orthorhombic AuAgCuPt2Ba (space group Cccm), 1 + 1 superlattice / r2SCAN / mean distance from Ag to its 8 nearest neighbours 2.859 Å